DFT results

M-phase (P21/c) HfO2 (-111) film with 6 layers of metal ions and vacuum on both sides, bare, doped with 1 Zr for Hf per 44 Å² cell, dopants in the second cation layer | PBEsol on r²SCAN+rVV10 geometries (remark: the same calculation in r2SCAN+rVV10 missed its lab check) | segregation energy from the film's middle (negative if favorable) 0.000 eV per Zr